First-principles data

- two-atom system of uncharged Br and Pb in free space, lowest electronic state found, relative to the separated-atom limit: scalar-relativistic r2SCAN (remark: not checked against measurements; lacks spin-orbit coupling, which matters here) interaction energy (1.1 Å apart) 163.2 eV, interaction energy (1.2 Å apart) 106.8 eV, interaction energy (1.3 Å apart) 70.64 eV, interaction energy (1.4 Å apart) 46.78 eV, interaction energy (1.5 Å apart) 30.66 eV, interaction energy (1.6 Å apart) 19.61 eV